a-InGaZnO (In:Ga:Zn = 4:2:3), Ga atom (bonded to 4 O; 2.67 Å from the defect) at interstitial H (charge -1; as H on metal; nearest metals In at 1.8 Å, Ga at 2.3 Å, Ga at 2.7 Å, Zn at 2.8 Å and Zn at 3.0 Å) by LAK on r2SCAN geometries (remark: such values missed their lab check; a learned potential made the glass; usually not the lowest form at this charge) -> ⁷¹Ga quadrupole coupling constant (C_Q) -11.5 MHz
a-InGaZnO (In:Ga:Zn = 2:1:2), Ga atom (bonded to 4 O; to 5 O without the defect; 2.49 Å from the defect) at an O vacancy (charge 0; the missing O was bonded to 2 In, 1 Ga and 1 Zn; nearest metals Zn at 1.5 Å, In at 1.9 Å, Ga at 2.5 Å, In at 2.6 Å and Zn at 3.1 Å) by LAK on r2SCAN geometries (remark: such values missed their lab check; a learned potential made the glass) -> ⁷¹Ga quadrupole coupling constant (C_Q) -25.6 MHz
In-Ga-O in the amorphous phase (In:Ga at. ratio 1:2), Ga atom (bonded to 4 O at 1.83 to 1.89 Å) (the lower in coupling of 2 such), defect-free quenched configuration #1 by LAK on r2SCAN geometries (remark: such values missed their lab check; a learned potential made the glass) -> ⁷¹Ga quadrupole coupling constant (C_Q) 15.9 MHz
amorphous InGaZnO4 (cooled at 270 K/ps), Ga atom (bonded to 4 O; 2.97 Å from the defect) at interstitial H (charge -1; as H on metal; nearest metals Ga at 1.6 Å, Ga at 2.3 Å, In at 2.5 Å, Ga at 3.0 Å and Ga at 3.2 Å) by HSE06 on r2SCAN geometries (remark: such values missed their lab check; a learned potential made the glass; usually not the lowest form at this charge) -> ⁷¹Ga quadrupole coupling constant (C_Q) 12.3 MHz